Task: estimate the PBEsol ΔSCF on HSE06 geometries result for a Zr atom (bonded to 6 O at 2.02 to 2.52 Å and 1 F at 2.12 Å; bonded to the added F; 1.4 Å into the orthorhombic Hf0.5Zr0.5O2 from the interface) at an O vacancy with added F (charge +1; 0.4 Å into the orthorhombic Hf0.5Zr0.5O2 from the interface) in a stack of o-Hf₀.₅Zr₀.₅O₂(100) on a-SiO₂ (remark: atoms' shifts narrowly missed their lab check; one small model of the interface; the alloy is an ordered stand-in).
Answer: Zr 3d chemical shift relative to the same atom in the absence of the defect 0.42 eV, Zr 3d binding-energy shift excluding final-state screening, vs. the same atom with no defect 0.40 eV and Zr 3d chemical shift due to final-state effects, relative to the same atom in the defect-free system 0.02 eV

Task: estimate the PBEsol ΔSCF on r2SCAN geometries result for the lanthanum–nitrogen complex (La(Zr)–N(O)) in monoclinic ZrO₂ in P2₁/c, no. 14 (charge 0, on the O site with 4 Zr at 2.15 to 2.27 Å, atom: Zr with 6 O at 2.02 to 2.35 Å and 1 N at 2.11 Å, 2.1 Å from the defect) (remark: such values missed their lab check, which had only other elements).
Answer: Zr 3d core-level shift relative to the perfect crystal -0.34 eV